When Ag5CdPb2 in Pmm2 is calculated with PBE, the D(E) averaged from about 0.2 eV below to about 0.2 eV above EF is 0.275 states/eV per atom. We ran r2SCAN on tetragonal WSi2 and found that its D(E) averaged from about 0.2 eV below to about 0.2 eV above EF is 0.071 states/eV per atom.